First-principles data

When the gas-phase oxidative addition Ir(EtCp) + SiH2Cl2 → IrH(SiHCl2)(EtCp) is calculated with collision theory for hard spheres 5 Å across (remark: not checked against measurements; no saddle was found, and the real rate may be far lower; needs a change of spin, so may be far slower; may be far slower at low pressure), the log10 of the upper limit to the high-pressure rate constant (cm³ molecule⁻¹ s⁻¹) for the singlet pathway at 100 °C is -9.6, the log10 of the upper limit to the high-pressure rate constant (cm³ molecule⁻¹ s⁻¹) for the singlet pathway at 200 °C is -9.5, the log10 of the upper limit to the high-pressure rate constant (cm³ molecule⁻¹ s⁻¹) for the singlet pathway at 300 °C is -9.5 and the log10 of the upper limit to the high-pressure rate constant (cm³ molecule⁻¹ s⁻¹) for the singlet pathway at 400 °C is -9.5.
We ran PBEsol ΔSCF on r2SCAN+rVV10 geometries on a C atom (in C4H12NSi; bonded to 3 H and N; one of 2 alike) of reacted SiMe3(NMe2) (split into C4H12NSi (on Mo) and CH3 (on Mo)) on bare Mo(110) (coverage 0.89 per nm²) (remark: not checked against measurements; other products may be lower) and found that its C 1s core-electron binding energy shift (ΔCEBE) from C with 3 H and one N as bonded neighbours in an isolated DMATMS molecule, adsorbate-free work function added is -0.85 eV.
When gadolinium and fluorine co-doped monoclinic Hf0.5Zr0.5O2 (P21/c) with cation-site and anion-site dopant fractions of 3.12% and 1.56% respectively (zero stress, one Zr16Hf15GdO63F special quasirandom structure (SQS)) is calculated with r2SCAN+rVV10, the average dynamical charge of Gd, Born (transverse) is 3.98 e, the average dynamical charge of Hf, Born (transverse) is 5.17 e, the average dynamical charge of Zr, Born (transverse) is 5.25 e, the average dynamical charge of O, Born (transverse) is -2.60 e and the average dynamical charge of F, Born (transverse) is -1.53 e.
We ran ωB97M-V/SMD//B3LYP-D4 with 12 explicit outer waters plus a DLPNO-CCSD(T) correction found without them on [Ti(OH)4(H2O)2](aq) + HCO3⁻(aq) + H⁺(aq) ⇌ [Ti(HCO3)(OH)3(H2O)2](aq) + H2O (ligand, in any protonation state: carbonate) (remark: not checked against measurements, and ωB97M-V/SMD's mean absolute error on binding constants is 1.8 log units) and found that its log K at 25 °C is 13.4.
We ran LAK on r2SCAN geometries on an In atom (bonded to 6 O; 3.96 Å from the defect) at an O vacancy (charge +2; the missing O was bonded to 4 In; nearest metals In at 2.2 Å, In at 2.5 Å, In at 2.9 Å, In at 3.0 Å and In at 3.6 Å) in In2O3 with an amorphous structure (remark: such values missed their lab check, which had only other elements; a learned potential made the glass) and found that its ¹¹⁵In quadrupolar coupling constant C_Q is -184 MHz.
When an O atom (of a hydroxyl; neighbours Ga at 1.92 Å (which has 4 O), In at 2.21 Å (6 O), Zn at 2.29 Å (5 O); H at 0.982 Å; 0.98 Å from the defect) at interstitial H (charge +1; as a hydroxyl; nearest metals Zn at 2.2 Å, Ga at 2.3 Å, In at 2.4 Å, In at 2.6 Å and Zn at 2.7 Å) in amorphous InGaZnO4 is calculated with HSE06 ΔSCF on r2SCAN geometries (remark: a learned potential made the glass; without the cell's charged background, about 0.2 eV higher per unit of positive charge), the ΔBE(O 1s) relative to the O mean in the defect-free film is 1.99 eV.
We ran r2SCAN with semicore states on an O atom (bonded to 4 In at 2.07 to 2.42 Å) in a-InGaZnO (In:Ga:Zn = 5:1:6) (quenched, defect-free, sample ID 3) (remark: such values missed their lab check; a learned potential made the glass) and found that its ¹⁷O quadrupolar coupling constant C_Q is 2.23 MHz.
We ran r²SCAN on an O atom (bonded to 1 In and 2 Ga; 3.74 Å from the defect) at interstitial H (charge +1; as a hydroxyl; nearest metals Ga at 2.4 Å, Zn at 2.5 Å, Ga at 3.1 Å, In at 3.2 Å and Zn at 3.7 Å) in a-InGaZnO (In:Ga:Zn = 3:2:1) (remark: not checked against measurements; a learned potential made the glass; without the cell's charged background, about 0.2 eV higher per unit of positive charge; with the core hole its sign may differ) and found that its O 1s XPS binding energy shift (initial-state approximation) referenced to the mean of all O sites in the defect-free film is 0.30 eV and its initial-state O 1s core-level shift (CLS) from the same atom's binding energy in the pristine structure is 0.31 eV.
We ran PBE0-D3(BJ)/SMD//B3LYP-D4 on the aqueous oxidation of the Ge-Ge bond of Ge(SiH3)2(OH)-GeH3 (a cluster model of SiGe) by HO2⁻ (one-step oxidation, [etchant] = 1 M, 3 extra explicit H2O) (remark: this method missed its lab check; ωB97M-V's barriers for Ge and SiGe are far above those from measured etch rates) and found that its Δ‡G at 25 °C (greatest increase from the reactants or any preceding local minimum) is 68.6 kJ mol⁻¹ and its lg(k/s⁻¹) per bond from Eyring theory at 25 °C and c(etchant) = 1 mol/L is 0.8.
When a substitutional Mn impurity at the Hf site (Mn_Hf) in monoclinic hafnia (charge -2, spin 5/2, about C1 symmetry, nucleus: O with 2 Hf at 1.98 to 2.05 Å and 1 Mn at 2.11 Å, 2.11 Å from the atom with the most spin) is calculated with HSE, the ¹⁷O Fermi contact term is -7.56 MHz, the ¹⁷O anisotropic HFCC A_aniso (A∥ = A_iso + 2A_aniso) is -1.03 MHz, the ∫(ρ↑ − ρ↓) dV over the atom's Voronoi cell is 0.049 electrons, the PAW-sphere s spin population of the atom is 0.004 electrons and the p-orbital spin population in the atom's PAW sphere is 0.019 electrons.
When the Al vacancy (V_Al) in α-aluminum oxide (total spin moment of 2 μB in the -1 charge state and 1 μB in the -2 charge state, with a metastable structure in the -1 charge state) is calculated with HISS, the ΔQ (-1/-2) is 1.61 amu^½ Å and the largest atomic displacement between the -1 and -2 charge states is 0.19 angstrom.
When the metathesis reaction VOCl3 + Al(CH3)3 → VO(CH3)Cl2 + Al(CH3)2Cl in the gas phase is calculated with ωB97X-D3(BJ), the molar reaction entropy ΔrS at T = 298 K and p = 1 bar is 14.2 J/(mol K) and the change in zero-point energy on reaction is 1.6 kJ mol⁻¹.